- tetragonal Al6TaW [P4/mmm, tetragonal]: DFT-PBEsol E_f -0.21 eV/atom
- monoclinic AgAu3S2 [C2/m, monoclinic]: HSE06@PBE computed Eg^dir 1.167 eV